Calculated properties

## fluorinated (-111) face of monoclinic-phase HfO2 carrying 18.3 fluorine atoms per square nanometer, Hf atom (bonded to 4 Cl, and to 2 F of the surface) of intact adsorbed HfCl4, surface concentration Γ = 0.76 nm⁻²
PBEsol ΔSCF on r²SCAN+rVV10 geometries results
remark: its lab check passed, but had no case like this; the surface is metastable, as it has a lower form; partly dissociated, with a bond stretched by over 18%; a bond of the surface opens; less sure for a transition metal in a compound
core-level Hf 4f7/2 binding-energy shift (relative to the substrate's own line): -0.10 eV